{"formula": "surface reaction cyclo[C(CH3)CH(O)CHCCH](ads) → cyclo[C(CH3)CCCHCH(O)](ads) + H(ads) on Ir(100)", "xc": "RPBE//rev-vdW-DF2", "remark": "not checked against measurements", "ΔE of reaction with adsorbates at infinite separation [eV]": -0.05}
{"formula": "the reaction CHCHCHC* → CCHCHC* + H* on Rh(100)", "xc": "r2SCAN+rVV10//rev-vdW-DF2", "remark": "not checked against measurements", "ΔE of reaction with adsorbates at infinite separation [eV]": -0.52}